Calculated properties

Formula	Case	Theory	Remark	Average magnitude of the ¹¹⁵In quadrupole coupling constant C_Q over all In atoms [MHz]	⟨abs(C_Q)⟩ of ¹¹⁵In over the 15 sites with 5 In–O bonds each [MHz]	⟨abs(C_Q)⟩ of ¹¹⁵In over the 7 sites with 6 In–O bonds each [MHz]
underdense amorphous InGaZnO4 of density 5.24 g/cm³	24 In atoms, non-defective cell, melt-quench realization 3	r2SCAN with semicore states	such values missed their lab check, which had only other elements; a learned potential made the glass	244	263	193